Simulation summary

r2SCAN meta-GGA run on rhombohedral barium metatitanate, Li dopant on a Ti site (remark: this charge state isn't settled) finished: Bader charge of the Li atom (defect charge 0) = 0.89 e, Bader charge of the Li atom (defect charge -3) = 0.91 e